Simulation summary

1. diamond cubic Si (Fd3̄m), arsenic interstitial, total magnetic moment 0 μB for q = +1 and 1 μB for q = 0: hybrid DFT (HSE06) transition level above valence band (+1/0) 0.39 eV, transition level below conduction band (+1/0) 0.75 eV
2. β-Si₃N₄(0001) surface with 6.0 NH₂ and 6.0 NH groups per nm², etch step (*N)2(*NH)SiF + HF(g) + HF(g) → (*N)(*NH)SiF2 + *NH + HF(g) (HF breaking the Si-N back bond (to *N), with a second HF as the proton's relay), 1.50 nm² surface cell: r2SCAN+rVV10 (remark: the saddle covers only part of the step) lower bound on the transition state's imaginary frequency 69 cm-1
3. intermediate in the aqueous cleavage of the Si-C bond of Si(OH)F2-CH3 (a cluster model of a low-k organosilicate) by acid hydrolysis with H3O⁺, 3 further explicit waters, etchant at 1 mol/L, associative path; at this point: adduct: ωB97M-V/SMD//B3LYP-D4 Si-C Wiberg bond order (bond to the leaving group) 0.82, intrinsic atomic orbital charge on the central Si 1.92 e, intrinsic atomic orbital charge on the leaving C -0.94 e
4. oxygen vacancy near the a-Al₂O₃/a-In₃GaZn₂O₈ interface, 2.4 Å into the amorphous In3GaZn2O8 from interface 2, total charge +1, reaction: H in the O vacancy → the vacancy + H on a nearby anion: r2SCAN + transition-state theory with a kT/h prefactor (remark: one path at one site in one model; may include a change elsewhere in the stack; an end point may not be fully relaxed; not checked against measurements) log10 of the zero-point-corrected forward rate per second (at 125 °C) 2.3, log10 of the zero-point-corrected forward rate per second (at 400 °C) 6.9, log10 of the zero-point-corrected reverse rate per second (at 125 °C) 2.2, log10 of the zero-point-corrected reverse rate per second (at 400 °C) 6.8
5. In-Ga-Zn oxide (amorphous, 10:1:1 metal atomic ratio), O atom (bonded to 4 In; 3.22 Å from the defect) at an O vacancy holding one H (charge +1; as H on metal; the missing O was bonded to 3 In; nearest metals In at 1.9 Å, In at 2.2 Å, In at 2.8 Å, In at 3.3 Å and In at 3.6 Å): DFT (r2SCAN) (remark: not checked against measurements; a learned potential made the glass; without the cell's charged background, about 0.2 eV higher per unit of positive charge; with the core hole its sign may differ) initial-state O 1s binding-energy shift (relative to its element's mean in the defect-free film) -0.24 eV, initial-state O 1s binding-energy shift (relative to the same atom without the defect) 0.09 eV
6. bare Mo(110), C atom (bonded to 3 C) of intact adsorbed Pt(MeCp)Me3, coverage 0.89 per nm²: r2SCAN+rVV10 (remark: partly dissociated, with a bond stretched by over 18%) shortest bond length C-C 1.40 Å, longest bond length C-C 1.49 Å, height above the adsorbate-free surface's top heavy atom 3.4 Å
7. amorphous In-Zn oxide (In:Zn = 1:1), Zn atom (neighbours O at 1.85, 1.89 and 1.94 Å; nearest metal Zn at 2.93 Å; 2.16 Å from the defect) at an O vacancy (charge +2; the missing O was bonded to 1 In and 3 Zn; nearest metals Zn at 2.0 Å, Zn at 2.2 Å, Zn at 2.5 Å, In at 2.6 Å and Zn at 3.4 Å): DFT (r2SCAN) (remark: not checked against measurements; a learned potential made the glass; without the cell's charged background, about 0.2 eV higher per unit of positive charge; with the core hole its sign may differ) initial-state Zn 1s binding-energy shift (relative to its element's mean in the defect-free film) 1.11 eV, initial-state Zn 1s binding-energy shift (relative to the same atom without the defect) 1.10 eV
8. 3C-SiC, ruthenium on the carbon site, zero net charge: HSE06 (partly with r2SCAN force constants) + T-matrix (remark: not checked against measurements; from a small supercell, whose images affect the defect strongly) resonant phonon-scattering frequency 3.1 THz
9. In-Ga-Zn oxide (amorphous, 4:1:1 metal atomic ratio), O atom (bonded to 3 In and 1 Ga at 2.05 to 2.29 Å), undefected host, quenched structure no. 1: LAK on r2SCAN geometries (remark: such values missed their lab check; a learned potential made the glass) quadrupole coupling C_Q of ¹⁷O -1.67 MHz
10. underdense amorphous InGaZnO₄ of density 5.53 g/cm³, In atom (neighbours O at 2.05, 2.07, 2.11 and 2.12 Å; nearest metal Zn at 3.09 Å; 2.28 Å from the defect) at an O vacancy (charge +1; the missing O was bonded to 1 In, 1 Ga and 2 Zn; nearest metals Ga at 1.8 Å, Zn at 2.0 Å, In at 2.3 Å, Zn at 2.6 Å and Ga at 3.5 Å): DFT (r2SCAN) (remark: not checked against measurements; a learned potential made the glass; this method's Ga and In couplings were 30 to 70% too small in two measured radicals; the isotropic part lacks core polarization; this form is never the stable one in HSE06) isotropic ¹¹⁵In hyperfine coupling 460 MHz, principal ¹¹⁵In hyperfine value (smallest in size) 446 MHz, principal ¹¹⁵In hyperfine value (middle in size) 449 MHz, principal ¹¹⁵In hyperfine value (largest in size) 484 MHz
11. gas-phase reaction Hf(MeCp)2(CH3)2 + SiH3OH → Hf(OSiH3)(MeCp)2(CH3) + CH4, second reactant: a molecular model of a lone silanol, in its smallest model; surface modeled: silica: PBE0-D3(BJ)//ωB97X-D3(BJ) (remark: not checked against measurements) activation enthalpy at 298 K (from separated reactants, singlet path) 6.3 kJ/mol
12. the aqueous cleavage of the Si-Cl bond of SiH3-Cl by water, 3 further explicit waters, in pure water, associative path: ωB97M-V/SMD//B3LYP-D4 (remark: this method missed its lab check) electronic energy of the reactant complex relative to the separated reactants -12.9 kJ/mol, electronic energy of the intermediate relative to the separated reactants (adduct) -29.5 kJ/mol, electronic energy of the second transition state relative to the separated reactants (Si-Cl breaks and H transfer) -14.6 kJ/mol, electronic energy of the product complex relative to the separated reactants -41.0 kJ/mol
13. dissociation of adsorbed CH₃CNHCH₃ into adsorbed CH₃CNHCH₂ and H on Ru(0001): harmonic transition-state theory on r2SCAN+rVV10//rev-vdW-DF2 (remark: the same calculation in rev-vdW-DF2 missed its lab check on barriers) log10 of the forward rate constant in s⁻¹ (200 °C) 6.0, log10 of the forward rate constant in s⁻¹ (300 °C) 7.2, log10 of the forward rate constant in s⁻¹ (400 °C) 8.0, log10 of the backward rate constant in s⁻¹ (300 °C, per site at unit coverages) 4.2
14. the reaction RhCl(CO)2* → Rh(CO)2* + Cl* on Rh(111) precovered with 23.8 B per nm², 1.01 nm² cell: harmonic transition-state theory on RPBE//rev-vdW-DF2 (remark: the surface itself rearranges; an adsorbed state may be short-lived; it may split as it lands; the layer has a lower arrangement that the search missed; the barrier may be too high, as the path starts above the reactants' lowest state; the saddle has no imaginary mode on a rigid slab; the layer rearranges into a lower form than its reference; may be too fast, as any rise to the separated fragments isn't counted) log10 of the forward rate constant in s⁻¹ (200 °C) 12.4, log10 of the forward rate constant in s⁻¹ (300 °C) 12.4, log10 of the forward rate constant in s⁻¹ (400 °C) 12.4
15. monoclinic HfO₂, nickel on the hafnium site, total magnetic moment 1 μB for q = -1 and 2 μB for q = -2: HSE06 + one-dimensional multiphonon theory (remark: the spin is unsure; the host also self-traps holes; from an extrapolated curve; near or past the s-wave limit, so it only shows fast capture; depends on where the coupling is taken; such values missed their lab check badly, and real capture can be far faster) direct multiphonon capture cross-section at 300 K (hole capture at charge -2) 4.4e-14 cm², direct multiphonon capture cross-section at 150 K (hole capture at charge -2) 6.9e-14 cm², direct multiphonon capture cross-section at 450 K (hole capture at charge -2) 3.6e-14 cm², direct multiphonon capture coefficient at 300 K (hole capture at charge -2) 2.9e-07 cm³/s, activation energy of the capture cross-section near 300 K (hole capture at charge -2) -0.01 eV
16. AlH adsorbed on Al-terminated γ-TiAl(110): r2SCAN+rVV10//rev-vdW-DF2 (remark: the same calculation in rev-vdW-DF2 missed its lab check; the slab's lower magnetic state isn't used) formation energy (against Al(s) and H2(g)) -0.54 eV